Calculated properties

When monoclinic sodium yttrium oxide (NaYO₂) in #15 is calculated with HSE06, the theoretical electronic band gap is 5.97 eV.